At the r²SCAN on r²SCAN+rVV10 geometries level, an I atom (bonded to Si, and to Co of the surface) of intact adsorbed SiH2I2 on uncovered (111) face of CoSi2 with a terminal silicon–cobalt–silicon trilayer (adsorbed at an areal density of 0.91/nm²) (remark: at best metastable, as a reacted form is lower) shows a ground-state Bader charge of I of -0.36 e, a Bader charge of I with the core hole (hole charge included) of -0.01 e and an increase in the adsorbate's Bader electron population with the core hole (an overestimate of the charge transfer) of 0.70.